Simulation summary

InSc2AlO6 (R3) / DFT (PBEsol) / energy of mixing from InSc3O6 and InAl3O6 in the R3 structure: 14.08 meV/atom
InScAl2O6 (R3) / DFT (PBE) (remark: doubtful: it includes the strain energy of another functional's geometry) / energy of mixing from InSc3O6 and InAl3O6 in the R3 structure: 9.189 meV/atom